[DD-RSH-CAM] orthorhombic Zn2BaAs2, aluminum at the zinc position (Al_Zn), Wyckoff site 4c, atomic coordinates 0.05, 0.25, 0.62 (remark: further charges may be stable): ε(0/+1) − E_v = 0.75 eV, E_c − ε(0/+1) = 0.00 eV